DFT results

At the DFT (r2SCAN) level, the (001) surface of LaSc7In8Se16 [C2/m] (remark: perhaps lowered by a distortion) shows a surface energy of 0.1 J/m².
At the DFT (r2SCAN) level, the (100) surface of Ni8GeSi7 [P-1] (no spin) shows a surface energy of 1.8 J/m².
At the DFT (r2SCAN) level, a (20-1)-oriented Zr3NiGe3 surface [C2/m] (nonmagnetic calculation) shows a surface energy of 1.6 J/m².
At the DFT (r2SCAN) level, a (11-20)-oriented δ-Pd2Al3 surface shows a surface energy of 1.5 J/m².
At the DFT (r2SCAN) level, a (100)-oriented Ag16Cd7SnSi8S32 surface [Cm] shows a surface energy of 0.2 J/m².
According to DFT (r2SCAN), a (120)-oriented Nb3As surface [P4_2/n] has a surface energy of 2.0 J/m².
According to r²SCAN+rVV10, a (010)-oriented Mg3Te2Se surface [Cmc2_1] has a surface energy of 0.5 J/m².
According to DFT (r2SCAN), the (011) surface of Ca8Ta11NbO38 [P2] has a surface energy of 1.0 J/m².